Calculated properties

NiTi2W (space group Fm-3m) was studied in PET-OMat-S (machine-learned potential), where its bulk modulus equals 169 GPa.